Hf2VIr3 (R-3m) by r²SCAN → interband imaginary permittivity ε″ at 0.5 eV 45, interband imaginary permittivity ε″ at 0.75 eV 32, interband imaginary permittivity ε″ at 1 eV 35, interband imaginary permittivity ε″ at 1.25 eV 35, interband imaginary permittivity ε″ at 1.5 eV 36, interband imaginary permittivity ε″ at 2 eV 30
Mg5Cu (C2/m) by r²SCAN → interband imaginary permittivity ε″ at 0.5 eV 83, interband imaginary permittivity ε″ at 0.75 eV 68, interband imaginary permittivity ε″ at 1 eV 64, interband imaginary permittivity ε″ at 1.25 eV 53, interband imaginary permittivity ε″ at 1.5 eV 30, interband imaginary permittivity ε″ at 2 eV 12
YAuAl3 (I4mm) by r²SCAN → interband imaginary permittivity ε″ at 0.5 eV 12, interband imaginary permittivity ε″ at 0.75 eV 58, interband imaginary permittivity ε″ at 1 eV 34, interband imaginary permittivity ε″ at 1.25 eV 30, interband imaginary permittivity ε″ at 1.5 eV 35, interband imaginary permittivity ε″ at 2 eV 26
Mg2Rh5GaP2 (P4/mbm) by r²SCAN → interband imaginary permittivity ε″ at 3 eV 11, interband imaginary permittivity ε″ at 5 eV 8.6
YMg8Ni4 (I4/mmm) by r²SCAN → interband imaginary permittivity ε″ at 3 eV 9.5, interband imaginary permittivity ε″ at 5 eV 4.3
Ba3Ga2GeSi (Imm2) by r²SCAN → interband imaginary permittivity ε″ at 0.5 eV 5.3, interband imaginary permittivity ε″ at 0.75 eV 8.3, interband imaginary permittivity ε″ at 1 eV 11, interband imaginary permittivity ε″ at 1.25 eV 13, interband imaginary permittivity ε″ at 1.5 eV 12, interband imaginary permittivity ε″ at 2 eV 14
Ca2NiO3Br (P4/nmm) by r2SCAN+U+rVV10 → interband imaginary permittivity ε″ at 3 eV 2.6, interband imaginary permittivity ε″ at 5 eV 0.93
BaZn3P3 (Pm-3n) by r²SCAN → interband imaginary permittivity ε″ at 3 eV 7.3, interband imaginary permittivity ε″ at 5 eV 7.4